formula & case & method & remark & result \\
\hline
hydroxyl-covered monoclinic HfO2(-111) with OH densities of 2.3 nm⁻² (terminal) and 2.3 nm⁻² (bridging) & O atom (in C4H11O3Si; bonded to C and Si, and to Hf of the surface; one of 2 alike) of the adsorbed product of the step O-Si(OEt)3* + H2O → O-Si(OH)(OEt)2* + EtOH (earlier: Si(OEt)4 binds at O-H and loses OEt as EtOH), θ = 0.76 nm⁻² & PBEsol ΔSCF on r2SCAN+rVV10 geometries & its lab check passed, but had no case like this; the product may have lower forms & E_B(O 1s) (adsorbate-free surface E_vac = 0, calibrated to one experimental line) 537.33 eV; oxygen 1s core-electron binding energy shift (ΔCEBE) from the same level in the substrate 1.98 eV \\
clean Si0.5Ge0.5(100)-p(2×2) with buckled dimers & O atom (bonded to C, and to Si of the surface) of intact adsorbed acetylacetone (enol), θ = 0.82 nm⁻² & HSE06 ΔSCF on r2SCAN+rVV10 geometries & one random arrangement of the alloy & E_B(O 1s) (adsorbate-free surface E_vac = 0, calibrated to one experimental line) 536.72 eV \\